Computed values

Li₂RbPSe₂S₂ in Fmm2, #42
functional: DFT-HSE06
remark: doubtful: it includes the strain energy of another functional's geometry
E_mix (ref. Li₂RbPS₄ and Li₂RbPSe₄, both I-42m): 4.796 meV/atom